Calculated properties

| Compound | Symmetry | Theory | Lowest optical phonon frequency at Γ [cm^-1] |
|---|---|---|---|
| CoMnV4O12 | C2 | r2SCAN+U | 75 |
| CuNiV4O12 | P-1 | r2SCAN+U | 80 |